1. LuPd5Al2 (space group I4/mmm): SevenNet-0 (machine-learned potential) E<sub>form</sub> -0.98 eV atom⁻¹
2. AlCdNO (space group Pmc2<sub>1</sub>): DFT (PBEsol) E<sub>form</sub> -1.35 eV atom⁻¹
3. Ti<sub>3</sub>Se<sub>2</sub>Te<sub>4</sub> (space group P-6m2): optB86b-vdW (remark: doubtful: it includes the strain energy of another functional's geometry) E<sub>form</sub> -0.71 eV atom⁻¹
4. ordered Na<sub>0.5</sub>Li<sub>0.5</sub>Sn<sub>2</sub>Cl<sub>5</sub> (space group I422): DFT (PBEsol) E<sub>form</sub> -1.21 eV atom⁻¹
5. ZnCoMn<sub>2</sub>C (space group P4/mmm): DFT (LDA) (remark: doubtful) E<sub>form</sub> -0.01 eV atom⁻¹
6. HgK<sub>2</sub>Rb<sub>3</sub>Sb<sub>2</sub> (space group R-3m): DFT (LDA) (remark: doubtful: it includes the strain energy of another functional's geometry) E<sub>form</sub> -0.42 eV atom⁻¹
7. In3PAs2 (space group Imm2): SCAN (remark: doubtful: it includes the strain energy of another functional's geometry) E<sub>form</sub> -0.33 eV atom⁻¹
8. PbNb2S6 (space group P-31m): hybrid DFT (HSE06) E<sub>form</sub> -0.82 eV atom⁻¹
9. CoMnFe<sub>10</sub> (space group P-1): hybrid DFT (HSE06) (remark: doubtful) E<sub>form</sub> -0.04 eV atom⁻¹
10. ordered Sr<sub>2</sub>InZn<sub>3</sub>Sn<sub>1.5</sub>Ge<sub>2.5</sub> (space group Fmm2): DFT (r2SCAN) E<sub>form</sub> -0.37 eV atom⁻¹
11. In3GaAl2P6 (space group C222): DFT (r2SCAN) E<sub>form</sub> -0.50 eV atom⁻¹
12. WNb<sub>6</sub>TaC<sub>4</sub> (space group P3m1): DFT (PBEsol) E<sub>form</sub> -0.52 eV atom⁻¹